DFT results

| compound | system | method | remark | result |
|---|---|---|---|---|
| bare (0001) surface of α-Al2O3 | surface O atom (bonded to 3 Al, and to Al of the adsorbate; 0.2 Å below the adsorbate-free surface's top heavy atom; one of 3 alike) beside intact adsorbed AlMe2(OiPr), adsorbate coverage of 0.73 per nm² | HSE06 ΔSCF on r2SCAN+rVV10 geometries | its lab check passed, but had no case like this; at best metastable, as a reacted form is lower | O 1s XPS peak position on a binding-energy scale zeroed at the adsorbate-free surface's vacuum level and calibrated with one measured line 536.13 eV; O 1s relative binding energy (substrate line set to zero) 0.89 eV |
| OH-terminated amorphous HfO2 (6.7 OH nm⁻²) | O atom (bonded to C, and to 2 Hf of the surface) of intact adsorbed butanal, adsorbate coverage of 0.84 per nm² | r2SCAN ΔSCF on r2SCAN+rVV10 geometries | its lab check passed, but had no case like this; one small patch, and a learned potential made the glass; a bond of the surface opens | O 1s XPS peak position on a binding-energy scale zeroed at the adsorbate-free surface's vacuum level and calibrated with one measured line 535.89 eV; O 1s relative binding energy (substrate line set to zero) 1.54 eV; initial-state term of ΔE_B(O 1s) relative to the substrate line 0.87 eV; final-state contribution to the O 1s core-level shift relative to the substrate peak 0.67 eV |
| (2×1)-reconstructed Si0.5Ge0.5(100) with each dimer atom capped by a single H | O atom (bonded to O, and to Si of the surface; one of 2 alike) of intact adsorbed O3, adsorbate coverage of 0.82 per nm² | r2SCAN ΔSCF on r2SCAN+rVV10 geometries | one random arrangement of the alloy; at best metastable, as a reacted form is lower; a bond of the surface opens; less sure, as electrons probably drifted into a level that the hole pulls down | O 1s XPS peak position on a binding-energy scale zeroed at the adsorbate-free surface's vacuum level and calibrated with one measured line 536.96 eV |
| clean RuAl(110) surface | O atom (bonded to N) of intact adsorbed NO, adsorbate coverage of 1.00 per nm² | RPBE ΔSCF on r2SCAN+rVV10 geometries | its lab check passed, but had no case like this; at best metastable, as a reacted form is lower | binding energy E_b of the oxygen 1s level with respect to the Fermi energy after calibration to one experimental line 532.24 eV |